CaTi2SnO6 [Fm-3m] | SevenNet-0 (machine-learned potential) | shear modulus (VRH average) 88.19 GPa | E<sub>VRH</sub> 226.3 GPa | elastic stiffness c11 300.9 GPa | elastic stiffness c12 110.2 GPa | elastic stiffness c44 83.72 GPa
CsVBr<sub>3</sub> [P6<sub>3</sub>/mmc, #194], FM spin arrangement | DFT-PBE (remark: doubtful: it includes the strain energy of another functional's geometry) | formation enthalpy -1.4 eV atom⁻¹
BiSbSeTe2, sheet, +1% biaxial strain in its plane | rVV10 | directionally averaged hole effective mass (harmonic mean) 0.609 mₑ | energy relative to the unstrained structure 1.477 meV atom⁻¹ | mean normal membrane stress (tension positive) 0.737 N/m
GaAlN2 [P3m1] | PBE+D3(BJ) | calculated direct gap E<sub>g</sub>,dir 2.787 eV
Ba [I4/mmm, #139] | PET-OMat-S (machine-learned potential) | shear modulus (VRH average) 8.15 GPa | E<sub>VRH</sub> 18.22 GPa | ΔE vs. BCC -2.76 meV atom⁻¹ | ν<sub>VRH</sub> 0.118 [experiment: Ba (Im-3m): shear modulus 5 GPa; Ba (bcc (A2), Im-3m): Poisson's ratio 0.276; Ba (bcc, Im-3m): Young's modulus 12.8 GPa]
Bi<sub>2</sub>SbTe<sub>3</sub> [P-3m1, #164], under biaxial strain of -2.4% in the (0001) plane | DFT (LDA) (remark: doubtful) | DOS near E<sub>F</sub> (about ±0.2 eV) 0.764 states/eV per atom
rutile-type NiF<sub>2</sub>, under biaxial strain of -0.8% in the (001) plane | hybrid DFT (HSE06) | calculated direct gap E<sub>g</sub>,dir 5.995 eV | largest single-site spin moment (m<sub>max</sub>) 1.779 μ_B [experiment: unstrained NiF2 (P42/mnm): band gap 9.0 eV; unstrained NiF2 (tetragonal, P42/mnm): ordered moment 2 μB (for Ni, 23 K)]
Sn2Ge5Si [P3m1] | PET-OMat-S (machine-learned potential) | formation enthalpy 0.1 eV atom⁻¹